Computed values

ZnNiMnO4 [P4322], temperature: 300, grain: 20 by Boltzmann equation in PET-OMat, on a structure that the potential relaxed and DFT didn't => average lattice thermal conductivity at 300 K from the Boltzmann transport equation with a machine-learned potential 21.23 W/m·K, κL along the highest-κL direction (BTE, MLIP, 300 K) 22.70 W/m·K, phonon thermal conductivity κph in the direction where it is lowest, from the Boltzmann equation with an ML potential at 300 K 20.50 W/m·K, ratio of κL along the most conductive direction to that along the least conductive at 300 K (Boltzmann transport, ML interatomic potential) 1.11, Tr(κL)/3 of the isotope-pure crystal at 300 K from the phonon Boltzmann equation with an ML interatomic potential 21.66 W/m·K, mean relative phonon linewidth at 300 K (BTE, machine-learning potential) 0.98 %
Sr2AuN [Cmcm] by G₀W₀@r2SCAN => G0W0 electron lifetime at 2 eV 7.7 fs, electron inelastic mean free path λ at 2 eV in the G0W0 approximation 2.5 nm, electron inelastic mean free path λ at 5 eV in the G0W0 approximation 0.86 nm, G0W0 hole lifetime at 2 eV 1.5 fs, G0W0 hole inelastic mean free path at 2 eV 0.4 nm
Nb4Cr2Si5 [Ibam] by DFT (r2SCAN) => calculated bandgap 0.0 eV
Sr3Pd2Sn7 [Cmmm] by DFT (r2SCAN) => shear modulus 25 GPa, modulus of elasticity 66 GPa